gaseous La(OH)⁺, doublet, cation of: hydroxolanthanum; ωB97X-D3(BJ); La-O internuclear distance 2.071 Å
gaseous La(OH)3⁻, doublet, anion of: trihydroxolanthanum; ωB97X-D3(BJ); center-to-ligand La-O separation 2.225 Å; θ(O–La–O) 110 °
gaseous La(OAc)3; PBE0-D3(BJ); interatomic distance between the central lanthanum atom and the oxygen atom of the ligand 2.435 Å; intrinsic atomic orbital charge on the central La 1.50 e; QTAIM charge on the central La 2.29 e
gaseous La(OMe)3, name: trimethoxolanthanum; ωB97X-D3(BJ); center-to-ligand La-O separation 2.192 Å; θ(O–La–O) 117 °